Calculated properties

Task: estimate the HISS result for interstitial H near the interface of Si4O5N2 on Si(001) (4.3 Å into the amorphous Si4O5N2 from interface 1, bonded to 1 N at charge +1, bonded to 1 Si at charge -1, Fermi level at the VBM of Si, against H2 molecules) (remark: one site in one model; not checked against measurements).
Answer: formation energy (charge +1) 0.47 eV, formation energy (charge 0) 2.34 eV and formation energy (charge -1) 2.13 eV

Q: What does RPBE//rev-vdW-DF2 give for Co(tmeda) adsorbed on Si-terminated CoSi2(111) precovered with 2.7 Co per nm² (1.12 nm² cell, tmeda: tetramethylethylenediamine) (remark: the same calculation in rev-vdW-DF2 missed its lab check on clean surfaces)?
A: The formation energy (against Co(s), CH4(g), NH3(g) and H2(g)) is 6.52 eV and the change in adsorption energy from the clean surface (positive if weaker) is -0.07 eV.

Task: estimate the r²SCAN result for V_O defect in the interface region of a-Al2O3 on a-InGa3Zn2O8 (1.6 Å from interface 2 in a-InGa3Zn2O8, coordinated by 1 Ga and 2 Zn, EF at the a-InGa3Zn2O8 VBM, chemical potential referenced to O2 molecules) (remark: one site in one model; includes a wider rearrangement of the stack; a lower structure may be missing; not checked against measurements).
Answer: formation energy (charge +2) -1.45 eV

Q: What does r²SCAN+rVV10//rev-vdW-DF2 give for CH3C(C)C(C)CH_ads on ruthenium (10-11) (remark: the same calculation in rev-vdW-DF2 missed its lab check)?
A: The formation energy (against CH4(g) and H2(g)) is 5.62 eV.

Task: estimate the rev-vdW-DF2 result for Ni(CH3N(CH3)CH2CHN(CH3)CH3)Cl2 adsorbed on NiAl(110) terminated by both Al and Ni atoms (remark: this method missed its lab check; some starts fell apart, so it may be short-lived).
Answer: formation energy (against Ni(s), CH4(g), NH3(g), HCl(g) and H2(g)) 3.31 eV

Q: What does r²SCAN+rVV10//rev-vdW-DF2 give for RhH(PF3)2 adsorbed on Si-terminated MnP-type RhSi(011) (axes b < a < c) (remark: the same calculation in rev-vdW-DF2 missed its lab check)?
A: The formation energy (against Rh(s), HF(g), PH3(g) and H2(g)) is -6.66 eV.

Q: What does rev-vdW-DF2 give for Al(C2H5)3Br adsorbed on an aluminum-terminated γ-TiAl(110) slab (remark: this method missed its lab check)?
A: The formation energy (against Al(s), HBr(g), CH4(g) and H2(g)) is 1.93 eV.

Q: What does r²SCAN give for one N atom replacing one O atom in a-InGaZnO4 cooled at a rate of 270 K ps⁻¹ (O site, original bond lengths Ga–O 1.87 Å, Zn–O 2.03 and 2.05 Å, In–O 2.26 Å, EF at the CBM, referenced to ½N2 and ½O2) (remark: a learned potential made the glass; not checked against measurements, and a related check on crystals missed; a single hole may be bound too weakly; one site in one model)?
A: The formation energy (charge 0) is 4.62 eV.

Task: estimate the rev-vdW-DF2 result for CH2CH(O)CHC_ads on iridium (111) (remark: this method missed its lab check).
Answer: formation energy (against CH4(g), H2O(g) and H2(g)) 3.88 eV

Task: estimate the RPBE//rev-vdW-DF2 result for CCO_ads on molybdenum (321) (remark: the same calculation in rev-vdW-DF2 missed its lab check).
Answer: formation energy (against CH4(g), H2O(g) and H2(g)) 2.46 eV

Task: estimate the HSE06 result for O-site Cl in amorphous In-Zn mixed oxide ([In]:[Zn] = 2:1) (oxygen position formerly bound to four indium atoms at 2.07, 2.15, 2.23 and 2.52 Å, Fermi level at the bottom of the conduction band, relative to half a molecule each of Cl2 and O2) (remark: a learned potential made the glass; not checked against measurements; one site in one model; includes a lasting rearrangement of the glass).
Answer: formation energy (charge +1) 0.95 eV

Task: estimate the HSE06 result for V_O in amorphous In-Ga-Zn-O (In:Ga:Zn = 2:3:1 at. ratio) (mean over 4 sites with 2 In + 1 Ga + 1 Zn around the O site, Fermi level at the conduction band minimum, against ½O2) (remark: a learned potential made the glass; not checked against measurements; some of its traps are shallow in r2SCAN, and may ionise in a larger cell).
Answer: formation energy (charge 0) 3.26 eV